{"compound": "amorphous indium gallium zinc oxide with an atomic ratio of In:Ga:Zn = 4:1:1", "system": "O atom (bonded to 4 In; 3.32 Å from the defect) at interstitial H (charge -1; as a hydroxyl; nearest metals In at 2.6 Å, In at 2.6 Å, In at 2.7 Å, Ga at 3.1 Å and In at 3.1 Å)", "method": "HSE06 on r²SCAN geometries", "remark": "such values missed their lab check; a learned potential made the glass; metals trap two of the electrons, and in HSE06 such forms are almost never as stable as charge +1; includes a lasting rearrangement of the glass", "¹⁷O quadrupolar coupling constant C_Q [MHz]": -2.09}